When Ru5Rh3 [Amm2] is calculated with MACE-MPA-0 (machine-learned potential), the G_Hill is 183.6 GPa, the Hill Young's modulus EH is 466.8 GPa, the polycrystalline Poisson's ratio ν (Hill average) is 0.271, the longitudinal acoustic velocity (polycrystalline average) is 6.931 km/s, the speed of sound (shear waves, polycrystal) is 3.884 km/s and the Debye temperature from elastic constants is 535.5 K.
When CSi7 [Pmm2] is calculated with PET-OMAD-S (machine-learned potential), the G_Hill is 59.42 GPa, the Hill Young's modulus EH is 149.7 GPa, the polycrystalline Poisson's ratio ν (Hill average) is 0.260, the empirical-model Hv is 8.972 GPa, the longitudinal acoustic velocity (polycrystalline average) is 8.504 km/s and the speed of sound (shear waves, polycrystal) is 4.845 km/s.
We ran SevenNet-l3i5 (machine-learned potential) on SrCuGa2Sn [Imm2] and found that its G_Hill is 16.08 GPa, its Hill Young's modulus EH is 43.86 GPa, its polycrystalline Poisson's ratio ν (Hill average) is 0.363, its longitudinal acoustic velocity (polycrystalline average) is 3.489 km/s, its speed of sound (shear waves, polycrystal) is 1.616 km/s and its Debye temperature from elastic constants is 193.2 K.
We ran PET-OMat-S (machine-learned potential) on Y3Pd2Cu [P4/mmm] and found that its G_Hill is 27.63 GPa, its Hill Young's modulus EH is 74.24 GPa, its elastic constant C11 is 112.3 GPa, its elastic constant C12 is 63.88 GPa, its elastic constant C13 is 62.95 GPa and its elastic constant C33 is 107.5 GPa.
We ran GFN1-xTB (tight binding) on Pb4CdTeSe4 [I4/m] and found that its G_Hill is 27.13 GPa, its Hill Young's modulus EH is 69.82 GPa, its elastic constant C11 is 104.3 GPa, its elastic constant C12 is 0.83 GPa, its elastic constant C13 is 26.76 GPa and its elastic constant C33 is 220.1 GPa.
We ran PET-OMAD-S (machine-learned potential) on BeCu2PbSe4 [I-42m] and found that its G_Hill is 22.00 GPa, its Hill Young's modulus EH is 58.88 GPa, its elastic constant C11 is 82.08 GPa, its elastic constant C12 is 50.36 GPa, its elastic constant C13 is 52.29 GPa and its elastic constant C33 is 71.93 GPa.
When ScIn2AlN4 [R3m] is calculated with DFT (PBEsol), the G_Hill is 118.2 GPa, the Hill Young's modulus EH is 297.2 GPa, the elastic constant C11 is 377.9 GPa, the elastic constant C12 is 133.4 GPa and the elastic constant C13 is 100.2 GPa.
We ran PET-OMAD-S+D3(BJ) (machine-learned potential) on ordered Al2Se2.5S0.5 [P1] and found that its G_Hill is 25.19 GPa, its Hill Young's modulus EH is 62.58 GPa, its highest zone-center phonon frequency of the computed cell is 431.3 cm-1, its formation energy referenced to the Cc phases of Al2Se3 and Al2S3 is 2.908 meV per atom, its polycrystalline Poisson's ratio ν (Hill average) is 0.242 and its longitudinal acoustic velocity (polycrystalline average) is 4.343 km/s.
We ran MACE-MPA-0 (machine-learned potential) on CaPd2GeSi [I4mm] and found that its G_Hill is 32.20 GPa, its Hill Young's modulus EH is 86.12 GPa, its elastic constant C11 is 134.8 GPa, its elastic constant C12 is 43.52 GPa, its elastic constant C13 is 78.25 GPa and its elastic constant C33 is 133.1 GPa.
When InGaAl2Sb4 [Cm] is calculated with PET-OMAD-S (machine-learned potential), the G_Hill is 25.49 GPa, the Hill Young's modulus EH is 65.03 GPa, the highest zone-center phonon frequency of the computed cell is 310.0 cm-1, the polycrystalline Poisson's ratio ν (Hill average) is 0.276, the empirical-model Hv is 3.849 GPa and the longitudinal acoustic velocity (polycrystalline average) is 4.064 km/s.
When Zr3Al3Si2C4 [P-3m1] is calculated with PET-OMat-S (machine-learned potential), the G_Hill is 50.37 GPa, the Hill Young's modulus EH is 135.1 GPa, the elastic constant C11 is 279.2 GPa, the elastic constant C12 is 94.48 GPa, the elastic constant C13 is 73.33 GPa and the elastic constant C33 is 240.2 GPa.
We ran MACE-MPA-0 (machine-learned potential) on Ti3Zn2Ga [Cmmm] and found that its G_Hill is 60.77 GPa, its Hill Young's modulus EH is 156.3 GPa, its polycrystalline Poisson's ratio ν (Hill average) is 0.286, its longitudinal acoustic velocity (polycrystalline average) is 5.768 km/s, its speed of sound (shear waves, polycrystal) is 3.157 km/s and its Debye temperature from elastic constants is 419.3 K.
When VPtAl [F-43m] is calculated with PET-MAD-S 1.6 (machine-learned potential), the G_Hill is 59.57 GPa, the Hill Young's modulus EH is 158.2 GPa, the elastic constant C11 is 213.1 GPa, the elastic constant C12 is 123.2 GPa, the elastic constant C44 is 71.90 GPa and the polycrystalline Poisson's ratio ν (Hill average) is 0.328.
When AgNi2Cu3 [P6/mmm] is calculated with EAM (force field), the G_Hill is 45.10 GPa, the Hill Young's modulus EH is 121.7 GPa, the elastic constant C11 is 202.4 GPa, the elastic constant C12 is 104.6 GPa, the elastic constant C13 is 94.21 GPa and the elastic constant C33 is 216.9 GPa.
When Rb2HI [P4/mmm] is calculated with DFT (PBEsol), the G_Hill is 6.03 GPa, the Hill Young's modulus EH is 15.35 GPa, the highest zone-center phonon frequency of the computed cell is 290.5 cm-1, the polycrystalline Poisson's ratio ν (Hill average) is 0.272, the longitudinal acoustic velocity (polycrystalline average) is 2.559 km/s and the speed of sound (shear waves, polycrystal) is 1.432 km/s.
When Bi2STeF2 [P3m1] is calculated with optPBE-vdW, the G_Hill is 12.67 GPa, the Hill Young's modulus EH is 34.13 GPa, the elastic constant C11 is 81.19 GPa, the elastic constant C12 is 31.69 GPa and the elastic constant C13 is 27.16 GPa.
We ran PET-MAD-S 1.6 (machine-learned potential) on Ta2Nb2CN [P-3m1] and found that its G_Hill is 74.66 GPa, its Hill Young's modulus EH is 202.0 GPa, its elastic constant C11 is 373.8 GPa, its elastic constant C12 is 134.8 GPa, its elastic constant C13 is 164.3 GPa and its elastic constant C33 is 391.4 GPa.
We ran PET-OMAD-S (machine-learned potential) on V3W2 [R-3m] and found that its G_Hill is 49.14 GPa, its Hill Young's modulus EH is 137.0 GPa, its elastic constant C11 is 276.9 GPa, its elastic constant C12 is 179.7 GPa, its elastic constant C13 is 189.3 GPa and its elastic constant C33 is 266.1 GPa.
When Li2ScAlO4 [I-42m] is calculated with DFT (PBEsol), the G_Hill is 40.42 GPa, the Hill Young's modulus EH is 105.5 GPa, the elastic constant C11 is 164.2 GPa, the elastic constant C12 is 101.2 GPa and the elastic constant C13 is 80.56 GPa.
We ran SevenNet-0 (machine-learned potential) on Sc2SnSb [R-3m] (remark: doubtful: it relaxed to a cell whose proportions differ from the given one's by over 8%) and found that its G_Hill is 12.89 GPa, its Hill Young's modulus EH is 36.16 GPa, its elastic constant C11 is 68.28 GPa, its elastic constant C12 is 48.36 GPa, its elastic constant C13 is 62.21 GPa and its elastic constant C33 is 102.8 GPa.
We ran MACE-MPA-0 (machine-learned potential) on Sc2N [I41/amd] and found that its G_Hill is 78.58 GPa, its Hill Young's modulus EH is 191.5 GPa, its elastic constant C11 is 207.5 GPa, its elastic constant C12 is 64.46 GPa, its elastic constant C13 is 74.69 GPa and its elastic constant C33 is 177.9 GPa.
When PbSnSeTe [R3m] is calculated with DFT (PBEsol), the G_Hill is 29.89 GPa, the Hill Young's modulus EH is 74.72 GPa, the elastic constant C11 is 88.16 GPa, the elastic constant C12 is 23.46 GPa, the elastic constant C13 is 38.28 GPa and the elastic constant C33 is 71.42 GPa.
We ran SevenNet-0+D3(BJ) (machine-learned potential) on In7PAs6 [R3m] and found that its G_Hill is 19.77 GPa, its Hill Young's modulus EH is 52.66 GPa, its elastic constant C11 is 81.74 GPa, its elastic constant C12 is 39.79 GPa, its elastic constant C13 is 36.53 GPa and its elastic constant C33 is 81.52 GPa.
We ran DFT (PBEsol) on Hg3ZnSeTe3 [R3m] and found that its G_Hill is 15.60 GPa, its Hill Young's modulus EH is 41.99 GPa, its elastic constant C11 is 69.50 GPa, its elastic constant C12 is 34.22 GPa, its elastic constant C13 is 31.05 GPa and its elastic constant C33 is 77.78 GPa.